formula  symmetry  system  theory  remark  substitution energy [eV]
BeO  P42/mnm  Ru substituting for Be, 1 in 16  HSE  -  8.9
Zr3GeSi  C2/m  Sb substituting for Si, 1 in 6  r2SCAN+SOC  doubtful: it includes the strain energy of another functional's geometry  0.6
HfTe5  Cmcm  Sn substituting for Hf, 1 in 6  SCAN+rVV10  doubtful  3.8
SnGe6  P-1  Si substituting for Sn, 1 in 4  LDA  -  -0.1
RbAcIn2Br6  R3  Zn substituting for In (site 1 of 2), 1 in 6  r²SCAN  -  1.5
CdHgZn2Te4  R3m  B substituting for Zn (site 2 of 2), 1 in 8  GGA-PBEsol  -  3.3
Zr4PtAg  P4/mmm  Al substituting for Pt, 1 in 4  GGA-PBEsol  -  1.8
CaSc2O4  Cmcm  Na substituting for Ca, 1 in 6  r2SCAN-L  doubtful: it includes the strain energy of another functional's geometry  4.5
beta-GaSe  P63/mmc  Ta substituting for Se, 1 in 16  LDA  doubtful: it includes the strain energy of another functional's geometry  4.8
chalcopyrite CuInSe2  -  Hg substituting for Cu, 1 in 8  r²SCAN  -  1.2
CoNiCuSi  F-43m  Au substituting for Co, 1 in 8  GGA-PBEsol  doubtful  1.5
TlCl  Fm-3m  Pb substituting for Tl, 1 in 16  HSE  doubtful: it includes the strain energy of another functional's geometry  1.3
Ta3RhCo8  P2/m  Ti substituting for Ta (next to 10 Co and 2 Rh), 1 in 6  r²SCAN  -  -0.2
delafossite AgInO2  R-3m  Ir substituting for In, 1 in 7  r²SCAN  -  2.9
SrAl4O7  C2/c  Sc substituting for Al (site 2 of 2), 1 in 8  LDA  doubtful: it includes the strain energy of another functional's geometry  -0.2
Ca4In2O  I41/amd  Mg substituting for Ca (13-fold site), 1 in 16  MACE-MPA-0 (machine-learned potential)  -  0.7